Mo2S3Se, sheet, +0.5% biaxial strain in its plane
functional: vdW-DF-cx
remark: doubtful
ionization potential (IP): 6.09 eV

Pb3CdO4, free-standing 2D crystal, +0.8% biaxial strain in its plane
functional: rev-vdW-DF2
remark: doubtful
ionization potential (IP): 4.30 eV

ordered GaSe0.5S0.5, free-standing 2D crystal
functional: HSE06@PBE
remark: doubtful
ionization potential (IP): 6.39 eV

MoW2Te2SSe3, free-standing 2D crystal
functional: SCAN
remark: doubtful
ionization potential (IP): 5.11 eV

molybdenum(VI) oxide, free-standing 2D crystal, +2% biaxial strain in its plane
functional: HSE06@PBE
ionization potential (IP): 9.72 eV

ordered W0.5Mo0.5O3, free-standing 2D crystal, +1.2% uniaxial strain along a shortest lattice vector
functional: PW91
remark: doubtful
ionization potential (IP): 7.96 eV

SnSSe, free-standing 2D crystal
functional: PBEsol+SOC
ionization potential (IP): 6.14 eV

BiSbSe2Te, free-standing 2D crystal
functional: LDA
ionization potential (IP): 5.90 eV

HfTiS4, sheet
functional: revTPSS
ionization potential (IP): 6.17 eV

InSbTe3, free-standing 2D crystal, +0.8% biaxial strain in its plane
functional: MS2
remark: doubtful
ionization potential (IP): 5.39 eV

hafnium disulphide, free-standing 2D crystal
functional: PW91
ionization potential (IP): 6.47 eV

Mo3S5Te, free-standing 2D crystal, +0.5% biaxial strain in its plane
functional: PBEsol
remark: doubtful
ionization potential (IP): 5.30 eV